Calculated properties

Q: What does r2SCAN+U give for triclinic V₂CaBa₂Si₄O₁₄ in P1?
A: The computed min. direct gap is 1.92 eV.

Q: What does hybrid DFT (HSE06) give for monoclinic RhNiCa₂O₆ in C2/m?
A: The computed min. direct gap is 1.01 eV.

Q: What does r2SCAN+U give for monoclinic PdNiLi₄O₆ in C2?
A: The computed min. direct gap is 1.66 eV.

Task: estimate the hybrid DFT (HSE06) result for CsKWS4 in P21/m.
Answer: computed min. direct gap 2.90 eV, computed band gap with SOC 2.88 eV and computed smallest same-k valence-to-conduction gap with SOC 2.89 eV